Q: What does HSE give for Sr$_{2}$Au$_{3}$Ge (strontium gold germanide) (R$\bar{3}$m, #166) (+0.75% equibiaxial strain in (0001))?
A: The DOS near E$_{F}$ (about ±0.2 eV) is 0.407 states/eV per atom, the strain energy per atom is 0.585 meV atom⁻¹ and the mean biaxial stress (tension positive) is 0.673 GPa.

Q: What does optB88-vdW give for antiperovskite Ca₃AuN (+1.2% [001] uniaxial strain)?
A: The DOS near E$_{F}$ (about ±0.2 eV) is 0.515 states/eV per atom, the strain energy per atom is 1.033 meV atom⁻¹ and the σ$_{uniaxial}$ (tensile > 0) is 1.249 GPa.